Simulation summary

* SbSeS [C2/m]: HSE calculated direct band gap 1.440 eV
* cubic lanthanum aluminum oxide [Pm-3m, cubic], -1% uniaxial strain along [110]: GW (G0W0@PBE) calculated direct band gap 4.830 eV; vs measured: unstrained LaAlO3 (perovskite, R-3c): band gap 5.6 eV